Calculated properties

When a chemically disordered alloy of Ga0.633Mo0.367As in F-43m is calculated with r2SCAN (remark: The cell didn't keep the structure that is given, since its atoms moved up to 1.0 Å from their sites, so its values are those of a distorted form), the site-averaged size of the atomic-sphere spin moment on molybdenum is 0.32 Bohr magnetons.
When a chemically disordered alloy of (La0.125Gd0.875)2O3 in Ia-3 is calculated with r2SCAN, the site-averaged size of the atomic-sphere spin moment on gadolinium is 6.85 Bohr magnetons.